Within r²SCAN, an O atom (bonded to 2 Ga and 1 Zn; 3.99 Å from the defect) at interstitial H (charge -1; as H on metal; nearest metals Zn at 1.6 Å, Zn at 1.6 Å, Ga at 2.7 Å, Ga at 3.0 Å and Ga at 3.4 Å) in amorphous Ga-Zn oxide (Ga:Zn = 1:1) (remark: such values missed their lab check; a learned potential made the glass; usually not the lowest form at this charge; includes a lasting rearrangement of the glass) is found to have a quadrupole coupling C_Q of ¹⁷O of 5.18 MHz and a field-gradient asymmetry η of 0.19. NH2 precursor or reactant on an unpassivated monoclinic WO3(001) surface (coverage 0.92 × 10¹⁴ cm⁻², molecular state) was studied in RPBE-D3//r²SCAN+rVV10 (remark: not checked against measurements), where its adsorption energy (negative if bound) equals -0.93 eV. the gas-phase abstraction Pt(CH3)2(cod) + O → Pt(CH2)(CH3)(cod) + OH (cod: 1,5-cyclooctadiene) was studied in r²SCAN-D4//ωB97X-D3(BJ) (remark: the same calculation in ωB97M-V missed its lab check on activation energies; the saddle lies below the separated products), where its activation enthalpy at 298 K (from separated reactants, triplet path) equals -57.9 kJ/mol. The band of the N-H stretch of hydrogen-bonded NH2 bonded to Si (the higher in wavenumber of 2 such; one mode per cell) at the reacting site after the step N-Hf(NH2)(NMe2)2* + NH3 → N-Hf(NH2)2(NMe2)* + HNMe2 (earlier: Hf(NMe2)4 binds at N-H and loses NMe2 as HNMe2, then NH3 replaces the grafted group's NMe2 with NH2, releasing HNMe2) on β-Si3N4(0001) with NH2 and NH coverages of 6.0 and 6.0 nm⁻² (in-plane cell area of 1.5 nm²) was studied in GGA-PBEsol (remark: not checked against measurements; another conformer than in r2SCAN+rVV10; the product may have lower forms; rough, from few k-points), where its infrared intensity (per cell, summed over both in-plane directions) equals 360 km/mol.